With DFT (r2SCAN), we obtain for orthorhombic CsPtTl4 (Pmma, #51) a modulus of rigidity of 9 GPa and a Young modulus of 23 GPa. Calculations on pyrochlore Tl2Ru2O7 with DFT (r2SCAN) yield a crystal density of 8.99 g/cm³, an energy above the convex hull of competing phases of -5 meV per atom and a cohesion energy of 4.35 eV atom⁻¹. With r²SCAN+U, we obtain for triclinic NiAsO3 (P-1, #2) a bulk modulus B of 98 GPa. With r²SCAN+rVV10, we obtain for orthorhombic MgCd2Se3 (Cmc21, #36) a ΔHf of -0.97 eV atom⁻¹. Calculations on orthorhombic Nd2ZnSi3 (Imm2, #44) with r²SCAN, for the best-conducting or the mean polarisation (remark: above a zero of ε1 at 0.64 eV that is too damped to count) yield an energy of the first plasmon for the polarisation of highest conductivity or averaged over polarisations of 14.78 eV. With DFT (r2SCAN), we obtain for ThRhSi3 (I4mm) a volume of 17.6 Å3/atom. With r²SCANh, we obtain for Ba2In2O5 (Ima2) (remark: without LO-TO splitting) a highest phonon wavenumber at q = 0 (without LO–TO splitting) of 657 cm⁻¹. Calculations on the (110) face of chalcopyrite BeGeAs2 with r²SCAN+rVV10 yield a specific surface energy of 1.07 J/m^2. With G0W0@HSE06 with spin-orbit coupling, we obtain for chalcopyrite ZnSnSb2 a signed inversion gap at the G0W0 level (negative when bands are inverted) of 0.39 eV and a classification margin from one-shot GW of 0.39 eV. With r²SCAN+rVV10, we obtain for monoclinic Na2ZnGeO4 (Pc, #7) a maximum directional lattice thermal conductivity at 300 K from the Boltzmann transport equation with r2SCAN of 7.58 W m⁻¹ K⁻¹. With hybrid DFT (HSE06), we obtain for defect chalcopyrite ZnGa2S4 (I-4, #82) a high-frequency dielectric constant of 5.21, a min ω_opt(Γ) of 109 cm⁻¹ and a highest Γ-point phonon frequency including LO–TO splitting of 401 cm⁻¹. Calculations on rhombohedral CsTe2O6 (R-3m, #166) with DFT (r2SCAN) yield a ΔHf of -1.32 eV atom⁻¹. Calculations on natisite-type Na2TiGeO5 with perturbation theory (r²SCAN) yield a high-frequency dielectric constant used as input to AMSET of 3.2. Calculations on rhombohedral CdGe2As2 (R-3m, #166) with r²SCAN+rVV10 yield a crystal density of 6.53 g/cm³, an energy above the convex hull of competing phases of 127 meV per atom, a cohesion energy of 3.09 eV atom⁻¹ and a density of states at the Fermi level of 0.24 per eV per atom. With hybrid DFT (HSE06), we obtain for triclinic LiAlMo2O8 (P-1, #2) a high-frequency dielectric constant of 3.22, a min ω_opt(Γ) of 73 cm⁻¹ and a highest Γ-point phonon frequency including LO–TO splitting of 1061 cm⁻¹. Calculations on tetragonal Ti2VO4 (P4122, #91) with r²SCAN+U yield a saturation magnetization of 0.00 T. Calculations on orthorhombic Ti3SiO (Cmcm, #63) (element: Si) with a learned potential, harmonic, on a structure that the potential relaxed and DFT didn't yield a minimum optical mode frequency at Γ from a machine-learning force field (MLFF, imaginary modes negative) of 177 cm⁻¹, a ML-potential frequency of the top Gamma-point phonon excluding the LO shift of 541 cm⁻¹, a lowest vibrational wavenumber among modes that double the unit cell (machine-learned force field, negative when imaginary) of 103 cm⁻¹, a frequency of the most unstable phonon mode with a machine-learned interatomic potential (negative, or 0 if all modes are stable) of 0 cm⁻¹, a highest phonon frequency from a machine-learned interatomic potential of 543 cm⁻¹ and a ⟨ωph⟩ (ML potential) of 311 cm⁻¹. With DFT (r2SCAN), we obtain for the (11-1) face of monoclinic Ca4RhIn (C2/c, #15) a specific surface energy of 0.63 J/m^2. Calculations on RbSrNb2O6 (P4/mmm) with DFT (r2SCAN) yield a signed spin polarisation of the current (majority +, minority −) of 0.00 %, a minimum plasma frequency over all directions of 3.77 eV, a free-carrier plasma frequency along the direction where it is highest of 3.87 eV, a bulk resistivity times mean free path, ρ0λ of 21.1 10⁻¹⁶ Ω m², a ρλ along the best axis of 20.4 10⁻¹⁶ Ω m² and a resistivity times electron mean free path along the axis where the product is largest of 21.5 10⁻¹⁶ Ω m². Calculations on orthorhombic BaZnGeSe4 (Ama2, #40) with HSE06 with spin-orbit coupling where it matters, over all directions yield an electron effective mass of 0.44 m0. With Boltzmann transport at a constant relaxation time (r²SCAN's bands fitted to HSE06's, with spin-orbit coupling), we obtain for tetragonal ThOTe (P4/nmm, #129) (temperature: 600, bands: hse06, doping: 20) an n-type Seebeck coefficient S (CRTA, n = 10²⁰ cm⁻³, T = 600 K) of -112 μV/K, an inertial (conductivity) effective mass at 600 K with 10²⁰ electrons/cm³ of 0.41 m0, a Fermi surface complexity factor at 600 K for an electron concentration of 10²⁰ cm⁻³ of 1.1, a maximum n-type power factor at 600 K (τ = 10 fs) of 8.8 μW/(cm K²), a (S²σ)_max for electron doping along the highest-PF axis (CRTA, τ = 10 fs, T = 600 K) of 11.7 μW/(cm K²) and a thermoelectric power factor (PF) anisotropy ratio, best/worst axis, with electron doping optimized for the best axis (T = 600 K) of 3.9. Calculations on TiGe2 (Cmcm) with DFT (r2SCAN) yield a bulk modulus B of 116 GPa. Calculations on perovskite HoScO3 with Boltzmann equation in r²SCAN yield a fraction of the phonon thermal conductivity carried by interband tunneling at 300 K (r2SCAN BTE) of 17.25 %, a max-to-min anisotropy ratio of the phonon thermal conductivity at 300 K from r²SCAN BTE calculations of 1.03, a smallest principal value of the lattice thermal conductivity tensor at 300 K calculated with the r²SCAN functional of 2.85 W m⁻¹ K⁻¹, a mean ratio of phonon line width to phonon frequency at 300 K (DFT-BTE, r2SCAN) of 4.23 % and a mean κ_lat at T = 300 K obtained by solving the phonon Boltzmann equation with r2SCAN force constants of 2.88 W m⁻¹ K⁻¹. Calculations on cubic AuCdIn (F-43m, #216) with DFT (r2SCAN) yield a ΔHf of -0.27 eV atom⁻¹.